Calculated properties

When a C atom (bonded to 2 H and 2 C; the higher in binding energy of 2 such) of intact adsorbed BuSH on dried amorphous SiO2, with strained, exposed Si and 1.4 free OH per nm² (coverage 0.69 per nm²) is calculated with PBEsol ΔSCF on r²SCAN+rVV10 geometries (remark: not checked against measurements; one small patch, and a learned potential made the glass; the surface is metastable, as it has a lower form), the core-level C 1s binding-energy shift (relative to C bonded to 2 H and 2 C in gaseous BuSH, 1.52 and 1.53 Å from its heavy neighbours) is 0.49 eV.